{"formula": "2H-AlN", "case": "Mg_Al center, charge 0, spin 1/2, about C3v symmetry, nucleus: Al with 4 N at 1.89 to 1.90 Å, 4.24 Å from the atom with the most spin, mean of 6 alike", "xc": "HSE06 hybrid DFT", "²⁷Al C_Q [MHz]": 1.39, "quadrupole asymmetry parameter": 0.85, "net unpaired spin inside the atomic Voronoi polyhedron [electrons]": 0.001, "d-orbital spin population in the atom's PAW sphere [electrons]": 0.001}